First-principles data

TiPd2Zn3 (space group P4mm), Al substituting for Zn (next to 5 Pd, 1 Ti and 8 Zn), 1 in 12
functional: HISS
remark: doubtful: it relaxed to a cell whose proportions differ from the given one's by over 8%
electronic density of states near the Fermi level (within about 0.4 eV): 0.268 states/eV per atom
spin polarisation of the electronic states near the Fermi level: 2.90 %
M_tot per cell: 5.985 μB
largest single-site spin moment (m_max): 1.300 μB